DFT results

Q: What does r2SCAN give for a slab cut parallel to the (110) plane of indium monoantimonide (about 11 Å thick, with Bi for the outermost Sb)?
A: The electron affinity is 3.60 eV.

Q: What does PBE give for the (11-20) surface of Cd2SSe (space group R-3m) (4.0 Å film)?
A: The electron affinity is 4.30 eV.

Q: What does PBE give for titanium(IV) oxide(001) surface (space group Pnma) (18.1 Å film)?
A: The electron affinity is 4.12 eV.
In the lab, TiO2 (phase not stated) shows an electron affinity of 3.9 eV.

Task: estimate the r2SCAN0 result for a two-dimensional structure of WMoO₆ (space group Pmn2₁) (2 layers).
Answer: electron affinity 7.16 eV

Q: What does HSEsol give for NaBeAs(112̄0) surface (space group P6₃/mmc) (5.7 Å film)?
A: The electron affinity is 3.03 eV.

Task: estimate the r2SCAN+D3(BJ)-ATM result for SrCu₂S₂(100) surface (space group I4/mmm) (11.2 Å film).
Answer: electron affinity 3.28 eV

Q: What does HSE06@PBE give for a two-dimensional structure of Bi₃SbS₆ (remark: doubtful)?
A: The electron affinity is 5.05 eV.

Task: estimate the LDA result for Al₅InSb₆(101̄0) surface (space group P31m) (13.1 Å film).
Answer: electron affinity 4.22 eV

Task: estimate the PBE result for a Sb dopant on a Te site in a sheet of InTeI (12.5% Sb) (remark: doubtful).
Answer: electron affinity 5.46 eV

Q: What does r2SCAN give for a slab cut parallel to the (112̄0) plane of AlBN₂ (about 8 Å thick ({110} on the underlying cubic axes))?
A: The electron affinity is 2.24 eV.

Task: estimate the BLYP result for a slab cut parallel to the (110) plane of aluminium arsenide (about 8 Å thick, with Sb for the outermost As).
Answer: electron affinity 3.84 eV

Task: estimate the PBEsol+D3 result for orthorhombic Ca₃NAs(001) surface (6.6 Å film).
Answer: electron affinity 0.41 eV

Q: What does optB88-vdW give for the (0001) surface of ilmenite-type LiNbO3 (space group R-3) (14.2 Å film)?
A: The electron affinity is 2.99 eV.
Measurements on LiNbO3 (R3c) find an electron affinity of 1.5 eV.

Q: What does r2SCAN give for a (100) film of MgFeF4 (about 10 Å thick ({110} on the underlying tetragonal axes), with H for the outermost F)?
A: The electron affinity is 4.63 eV.

Q: What does PBE give for GeSiO₄(010) surface (space group Cmmm) (12.3 Å film)?
A: The electron affinity is 5.83 eV.

Task: estimate the optB88-vdW result for the (100) surface of Ga3As2Sb (space group Imm2) (8.2 Å film).
Answer: electron affinity 3.95 eV